interstitial H in amorphous In-Sn-Zn oxide (In:Sn:Zn = 4:1:1) was studied in HISS (remark: a learned potential made the glass; not checked against measurements; some of its traps are shallow in r2SCAN, and may ionise in a larger cell), where its sample-to-sample standard deviation of the +1/-1 charge-state transition level, between the ground-state sites of each charge equals 0.11 eV.

oxygen vacancy, low-density amorphous InGaZnO4, 4.75 g/cc was studied in DFT-r2SCAN (remark: a learned potential made the glass; not checked against measurements; the RPA puts such levels lower in energy), where its sample-to-sample standard deviation of the +2/0 charge-state transition level, between the ground-state sites of each charge equals 0.04 eV.